Computed values

G0W0@ωB97X-D3(BJ)//ωB97X-D3(BJ) predicts that gaseous NiCl2(PH3) (name: dichloro(phosphine)nickel) (remark: not checked against measurements) has a binding energy of occupied level 19 (counted from the highest, with levels of like energy grouped) of 14.7 eV, a binding energy of occupied level 20 (counted from the highest, with levels of like energy grouped) of 14.9 eV, a binding energy of occupied level 21 (counted from the highest, with levels of like energy grouped) of 15.5 eV, a binding energy of occupied level 22 (counted from the highest, with levels of like energy grouped) of 15.6 eV, a binding energy of occupied level 23 (counted from the highest, with levels of like energy grouped) of 15.6 eV and a binding energy of occupied level 24 (counted from the highest, with levels of like energy grouped) of 15.6 eV.
RPBE on r²SCAN geometries gives an In atom inserted into amorphous Ru80P20 (inserted into the largest voids, then relaxed, average over sites) (remark: not checked against measurements; a learned potential made the glass; other atoms move most in some hops) a solution energy at the easiest hop's saddle (against bulk In) of 2.74 eV.